{"compound": "Ba4Mg3Cu", "space_group": "P4/mmm", "method": "r2SCAN+SOC", "formation enthalpy [eV atom⁻¹]": 0.01}
{"compound": "ZrSi2", "space_group": "P6_422", "method": "MS0", "formation enthalpy [eV atom⁻¹]": -0.35, "experiment": "ZrSi2 (Cmcm): formation enthalpy = -159 kJ/mol (298 K)"}
{"compound": "Ni7Ir", "space_group": "P4/mmm", "method": "r2SCAN meta-GGA", "remark": "doubtful", "formation enthalpy [eV atom⁻¹]": 0.10}
{"compound": "TaCoPd6", "space_group": "P-6m2", "method": "HSE06 hybrid DFT", "remark": "doubtful: it includes the strain energy of another functional's geometry", "formation enthalpy [eV atom⁻¹]": -0.42}
{"compound": "Na5InF8", "space_group": "R-3m", "method": "r2SCAN meta-GGA", "formation enthalpy [eV atom⁻¹]": -2.94}
{"compound": "MgTi2N", "space_group": "C2/m", "method": "WC", "remark": "doubtful: it includes the strain energy of another functional's geometry", "formation enthalpy [eV atom⁻¹]": -1.12}
{"compound": "LiSrHfNbO6", "space_group": "F-43m", "method": "SOGGA11", "formation enthalpy [eV atom⁻¹]": -2.51}
{"compound": "Mo17O47", "space_group": "P2/m", "method": "MS-B86bl", "remark": "doubtful: it includes the strain energy of another functional's geometry", "formation enthalpy [eV atom⁻¹]": -1.78}
{"compound": "CoNi2Si3", "space_group": "P4/mmm", "method": "LAK", "remark": "doubtful: it includes the strain energy of another functional's geometry", "formation enthalpy [eV atom⁻¹]": -0.10}
{"compound": "Al4B2P5Sb", "space_group": "P3m1", "method": "DFT (PBEsol)", "formation enthalpy [eV atom⁻¹]": -0.13}
{"compound": "LiLuNiGe", "space_group": "F-43m", "method": "HSE06 hybrid DFT", "formation enthalpy [eV atom⁻¹]": -0.62}
{"compound": "La4PdPt3Si4", "space_group": "Cc", "method": "PET-OMat-S (machine-learned potential)", "formation enthalpy [eV atom⁻¹]": -1.10}
{"compound": "NbVNi4", "space_group": "Pmmn", "method": "PET-OMat-S (machine-learned potential)", "formation enthalpy [eV atom⁻¹]": -0.21}
{"compound": "TiPdSi", "space_group": "Pnma", "method": "vdW-DF3-opt1", "formation enthalpy [eV atom⁻¹]": -0.86}
{"compound": "CaFeGe2", "space_group": "Cmcm", "method": "mBEEF", "remark": "doubtful: it includes the strain energy of another functional's geometry", "formation enthalpy [eV atom⁻¹]": -0.32}
{"compound": "Lu3As2Se", "space_group": "P-3m1", "method": "r2SCAN meta-GGA", "formation enthalpy [eV atom⁻¹]": -1.80}
{"compound": "CrAs", "space_group": "I4_1md", "method": "SevenNet-0 (machine-learned potential)", "formation enthalpy [eV atom⁻¹]": -0.10}
{"compound": "MnCo4Al2In", "space_group": "Pmmm", "method": "HSE06 hybrid DFT", "remark": "doubtful", "formation enthalpy [eV atom⁻¹]": -0.21}
{"compound": "VSiO2", "space_group": "R-3m", "method": "r2SCAN+rVV10", "remark": "doubtful: it includes the strain energy of another functional's geometry", "formation enthalpy [eV atom⁻¹]": -1.91}
{"compound": "PbZn4S4Te", "space_group": "Imm2", "method": "DFT (PBEsol)", "formation enthalpy [eV atom⁻¹]": -0.57}
{"compound": "Zr4FeNiBi2", "space_group": "Pm", "method": "MACE-MPA-0 (machine-learned potential)", "formation enthalpy [eV atom⁻¹]": -0.28}
{"compound": "Cd5Zn2S6Se", "space_group": "R3m", "method": "vdW-DF", "remark": "doubtful: it includes the strain energy of another functional's geometry", "formation enthalpy [eV atom⁻¹]": -0.79}
{"compound": "anti-CdI2-type Ti2O", "space_group": "P-3m1", "method": "DFT (PBEsol)", "formation enthalpy [eV atom⁻¹]": -1.93}
{"compound": "Pd4In3Sn3", "space_group": "P-1", "method": "r2SCAN meta-GGA", "formation enthalpy [eV atom⁻¹]": -0.42}